{"formula": "RbSbS3", "sg": "No. 4", "case": "(012) face", "xc": "r²SCAN+rVV10", "surface energy σ [J/m²]": 0.33}
{"formula": "Sm2FeIr3", "sg": "No. 166", "case": "(01-12) face", "xc": "r²SCAN", "surface energy σ [J/m²]": 1.80}
{"formula": "Tl4HgI6", "sg": "P4/mnc", "case": "neutral I vacancy, I-rich", "xc": "r²SCAN+rVV10", "formation energy E_f [eV]": 1.73}
{"formula": "Tl2Ag2GeTe4", "sg": "Fmm2", "case": "(010) surface", "xc": "r²SCAN+rVV10", "ionization potential [eV]": 4.55}
{"formula": "CoNiSi4", "sg": "P4/mmm", "xc": "r²SCAN", "B0 [GPa]": 189}
{"formula": "LiZrGe", "sg": "No. 129", "case": "(001) face", "xc": "r²SCAN", "surface energy σ [J/m²]": 1.06}
{"formula": "LaCuIn5", "sg": "No. 123", "case": "hydrogen interstitial defect", "xc": "r²SCAN", "binding energy of a single interstitial H atom [eV]": -0.48, "effective volume of one added hydrogen atom [Å^3]": 3.5, "change in the cell's net magnetic moment due to a single hydrogen interstitial [Bohr magnetons]": 0.00}
{"formula": "Ta3Zn2N", "sg": "P4132", "xc": "r²SCAN", "B0 [GPa]": 225}
{"formula": "SrBi2O6", "sg": "No. 162", "xc": "r²SCAN", "remark": "no self-trapped carrier was found", "EST (electron) [eV]": 0.00, "EST (electron localised on a metal or metalloid) [eV]": 0.00}
{"formula": "Bi12In3WO28", "sg": "No. 1", "xc": "r²SCAN", "density ρ [g/cm^3]": 8.84, "ΔE vs. competing phases [meV atom⁻¹]": 42, "cohesive energy of the solid [eV per atom]": 4.17}
{"formula": "Y11Al20WO48", "sg": "No. 22", "xc": "r²SCAN", "remark": "the magnetic order is undecided", "maximum magnetic moment on an individual atom [Bohr magnetons]": 0.58, "μ_0M_s [T]": 0.01, "energy by which FM order is favored over the best competing order [meV per magnetic atom]": 0.0}
{"formula": "AuSb4Te7", "sg": "No. 164", "case": "(0001) face", "xc": "the study of adsorption in HSE06+D4 (starting from r²SCAN+D4's structures)", "remark": "on one of two sides that nearly tie", "E_ads of CO (HSE06+D4) [eV]": -0.09}
{"formula": "Sc4Sn3", "sg": "I-43d", "xc": "GGA-PBEsol", "ΔEf [eV per atom]": -0.70}
{"formula": "Na3SnO3(NH2)", "sg": "No. 2", "xc": "evGW0", "theoretical band-gap energy [eV]": 5.45}
{"formula": "Y6Ag5Tl", "sg": "Cmmm", "case": "(021) surface", "xc": "r²SCAN", "surface energy σ [J/m²]": 1.14}
{"formula": "D022 VPd3", "sg": "No. 139", "xc": "r²SCAN", "elongation of the equilibrium crystal shape": 1, "particle flatness (Wulff model)": 1.02, "area-weighted mean surface energy from the Wulff construction [J/m²]": 1.78, "E_form (5 nm NP) [eV per atom]": -0.072, "particle sphericity from the Wulff construction": 0.94, "area fraction of {001} facets in the Wulff shape [%]": 1.4}
{"formula": "Ag2MgSiSe4", "sg": "No. 31", "xc": "r²SCAN+rVV10", "magnetization M [μB/atom]": 0.00}
{"formula": "Hg2SnSiP4", "sg": "No. 82", "xc": "r²SCANh", "ΔEf [eV per atom]": -0.08}
{"formula": "Zr3Ni3C", "sg": "No. 227", "xc": "r²SCAN", "magnetization M [μB/atom]": 0.00}
{"formula": "Ti4GeSi7", "sg": "I212121", "xc": "r²SCAN", "density ρ [g/cm^3]": 4.49, "ΔE vs. competing phases [meV atom⁻¹]": 45, "cohesive energy of the solid [eV per atom]": 5.11, "density of states at the Fermi level [per eV per atom]": 0.36}
{"formula": "YSc5N6", "sg": "No. 12", "case": "niobium at the scandium position", "xc": "a hydrogen-like model (on r²SCAN's band mass)", "remark": "a hydrogen-like estimate", "EC − ED (HSE06) [eV]": 0.00, "distance of the deepest charge transition level from the closer band edge, calculated with HSE06 [eV]": 0.00}
{"formula": "Bi24WSb7Te48", "sg": "No. 8", "xc": "r²SCAN+rVV10", "remark": "the magnetic order is undecided", "maximum magnetic moment on an individual atom [Bohr magnetons]": 1.77, "μ_0M_s [T]": 0.01, "energy by which FM order is favored over the best competing order [meV per magnetic atom]": 0.0}
{"formula": "Sr2CdAs2", "sg": "Cmc21", "xc": "r²SCAN", "density ρ [g/cm^3]": 5.02, "ΔE vs. competing phases [meV atom⁻¹]": -77, "cohesive energy of the solid [eV per atom]": 3.23}
{"formula": "Hf3Ir2In3", "sg": "No. 189", "xc": "r²SCAN", "magnetization M [μB/atom]": 0.00}